Computed values

Within HSE06 on r²SCAN geometries, a Zn atom (with a share of the trapped electrons; neighbours O at 1.91 Å; nearest metal Zn at 2.35 Å; 4.54 Å from the defect) at an O vacancy holding one H (charge -1; as H on metal; the missing O was bonded to 1 In, 2 Ga and 1 Zn; nearest metals Ga at 1.9 Å, Ga at 2.2 Å, In at 2.3 Å, Ga at 2.9 Å and Zn at 3.0 Å) in amorphous InGaZnO4 of low density (4.75 g/cm³) (remark: such values missed their lab check; a learned potential made the glass; metals trap two of the electrons, and in HSE06 such forms are almost never as stable as charge +1) is found to have a C_Q (e²qQ/h) of ⁶⁷Zn of -49.5 MHz and a η (EFG) of 0.09.